Computed values

PBEsol ΔSCF on r2SCAN+rVV10 geometries predicts that a surface Hf atom (bonded to 5 F and 3 O; 2.0 Å below the adsorbate-free surface's top heavy atom) beside intact adsorbed acetylacetone (enol) on surface-fluorinated (-111)-oriented monoclinic HfO2 (fluorine areal density 18.3 nm⁻²) (surface coverage 0.76 nm⁻²) (remark: its lab check passed, but had no case like this; the surface is metastable, as it has a lower form; a bond of the surface opens; less sure for a transition metal in a compound) has a core-level Hf 4f7/2 binding-energy shift (relative to the substrate's own line) of 0.85 eV.